Simulation summary

## CaFe3O4 [Pm-3m], spins parallel
PBEsol+SOC results
magnetic moment per atom: 1.50 μ_B/atom